Simulation summary

crystal & space group & case & theory & result \\
\hline
Rh2Bi & Fm-3m, No. 225 & - & DFT (PBEsol) & volume 19.1 Å³/atom \\
NaLiMn4S8 & F-43m, No. 216 & (110) in-plane biaxial strain of +0.5% & PET-OMat-S (machine-learned potential) & elastic strain energy 0.079 meV atom⁻¹; mean in-plane stress (negative in compression) 0.187 GPa \\
Sn7Ge & P-43m, No. 215 & (110) in-plane biaxial strain of -0.75% & DFT (PBE) & ρ 5.395 g cm⁻³; average nearest-neighbor distance ⟨d_NN⟩ 2.778 Å; shortest bond length from Sn to its first coordination sphere 2.729 Å; maximum first-shell bond length around tin 2.864 Å; out-of-plane strain ε_⊥ for the (110) orientation 0.513 % \\
PtPdCo2Ge4 & Pm, No. 6 & - & PW91 & DOS within ~0.2 eV of E_F 0.331 states/eV per atom \\